| Crystal | System | Method | Remark | log10(k/s⁻¹) from the adsorbed state at 250 °C |
|---|---|---|---|---|
| methylated amorphous SiO2 (a model of SiOCH), with 2.8 Si-CH3 and 1.4 OH per nm² | reaction O-H* + Ru(chd)(CO)3 → O-Ru(CO)3(chd·H)* (Ru(chd)(CO)3 = tricarbonyl(1,3-cyclohexadiene)ruthenium) at a full inhibitor layer of acetic acid (bound by AcOH + OH* → C2H3O2* + H2O; 0.7 per nm²), 1.45 nm² cell, gas at 10 Pa | transition-state theory on optB88-vdW//r2SCAN+rVV10 | not checked against measurements; a higher saddle may lie on the way; an unconfirmed saddle; one patch of a glass that a learned potential made; the slab may have a lower form; with estimated vibrations | -15.2 |